DFT results

formula & case & theory & remark & log10 of the forward rate constant in s⁻¹ (200 °C) & log10 of the forward rate constant in s⁻¹ (300 °C) & log10 of the forward rate constant in s⁻¹ (400 °C) & log10 of the backward rate constant in s⁻¹ (300 °C, per site at unit coverages) \\
\hline
c-C5H5(a) → c-[CCHCHCHCH](a) + H(a) on Ir(100) & - & harmonic transition-state theory on rev-vdW-DF2 & this method missed its lab check on barriers & 1.0 & 3.2 & 4.8 & 7.0 \\
N2H4* → NH2NH* + H*, Ru(10-15), 2.4 Me-amd nm⁻² precoverage & 1.69 nm² cell, Me-amd: N,N'-dimethylacetamidinate & harmonic transition-state theory on rev-vdW-DF2 & this method missed its lab check on clean surfaces' barriers; the barrier may be too high, as the path starts above the reactants' lowest state & 7.0 & 8.1 & 8.9 & 4.2 \\